{"compound": "In2GaP2As", "space_group": "No. 44", "system": "(0 1 0) face, film thickness 6.1 Å", "method": "DFT (PBE)", "theoretical band-gap energy [eV]": 0.44}
{"compound": "3C-SiC", "space_group": "No. 216", "system": "(1 1 0) face, H-capped slab of thickness 6.1 Å", "method": "PBE0@PBE", "theoretical band-gap energy [eV]": 4.11, "observed": "bulk SiC (β (cubic, diamond-type), F-43m): band gap = 2.2 eV"}
{"compound": "RbKBi4", "space_group": "No. 119", "method": "PBE+D4", "theoretical band-gap energy [eV]": 0.00}
{"compound": "GeSc2Te4", "space_group": "I-4m2", "method": "DFT (r2SCAN)", "theoretical band-gap energy [eV]": 0.42}
{"compound": "Rb2N2O3S3", "space_group": "Pm", "method": "HSE06@PBE", "theoretical band-gap energy [eV]": 2.26}
{"compound": "TeSe5", "space_group": "C2", "system": "(100) surface, 10.5 Å film", "method": "DFT (PBEsol)", "theoretical band-gap energy [eV]": 0.74}
{"compound": "CoNi2Al3", "space_group": "No. 164", "system": "(10-10) face, film thickness 7.0 Å", "method": "DFT (r2SCAN)", "theoretical band-gap energy [eV]": 0.00}
{"compound": "PtNiTe2", "space_group": "No. 160", "method": "DFT (PBE)", "theoretical band-gap energy [eV]": 0.00}
{"compound": "TiPdSi2", "space_group": "No. 31", "system": "(1 0 0) face, film thickness 5.9 Å", "method": "DFT (r2SCAN)", "theoretical band-gap energy [eV]": 0.00}
{"compound": "MgSn5O6", "space_group": "Pm", "system": "sheet, 2 layers", "method": "revTPSS", "theoretical band-gap energy [eV]": 1.22}
{"compound": "Si5Ge3", "space_group": "P-43m", "method": "B3LYP", "theoretical band-gap energy [eV]": 1.74}
{"compound": "Zr5CN4", "space_group": "C2/m", "system": "(100) surface, 4.7 Å film", "method": "WC", "theoretical band-gap energy [eV]": 0.00}
{"compound": "cubic BP", "method": "revPBE+D3", "theoretical band-gap energy [eV]": 1.25, "observed": "band gap = 2.1 eV"}
{"compound": "SnGe", "space_group": "Pmma", "system": "(001) surface, 6.2 Å film, hydrogen-capped", "method": "DFT (LDA)", "theoretical band-gap energy [eV]": 0.91}
{"compound": "Sr2ZrTiO6", "space_group": "Fm-3m", "method": "HSE06+D3(BJ)", "theoretical band-gap energy [eV]": 4.01}
{"compound": "HfGe2", "space_group": "Cmcm", "system": "(001) surface, 7.4 Å film", "method": "DFT (PBE)", "theoretical band-gap energy [eV]": 0.00, "observed": "bulk HfGe2 (Cmcm): band gap = 0 eV (a metal, no gap)"}